Computed values

r²SCAN+rVV10 with HSE06 band edges run on Fm-3m PbSe(110) on F-43m GaSb(110) finished: valence-band offset (PbSe minus GaSb) = -0.621 eV, conduction-band offset (PbSe minus GaSb) = -0.925 eV
r²SCAN with HSE06 band edges run on a-HfO2 with an Ag3Pt metal gate (remark: a learned potential made the glass; doubtful) finished: Schottky barrier height for holes = 3.54 eV
r²SCAN+rVV10 with HSE06 band edges run on Tm(0001) [P6_3/mmc] contact to Pr2O3(0001) [P-3m1], coincidence cell 2 (remark: this method failed a lab check: a barrier's change between two metals on one substrate; 4f levels left out) finished: Schottky barrier height for electrons = 0.728 eV, Schottky barrier height for holes = 4.47 eV
r²SCAN+rVV10 run on P63/mmc AgCoO2(10-12) on I-42d CuInSe2(101) finished: work of separation per unit area = 1.22 J/m2, minimum interfacial distance = 1.84 angstrom, interface dipole potential = 0.302 eV